Calculations on LaYO2(O2) (space group Cm) with hybrid DFT (HSE06) yield a phonon thermal conductivity in the direction of highest conductivity at 300 K from HSE06 Boltzmann transport calculations of 8.25 W m⁻¹ K⁻¹ and an increase in lattice thermal conductivity on isotopic purification at 300 K (HSE06) of 0.03 %.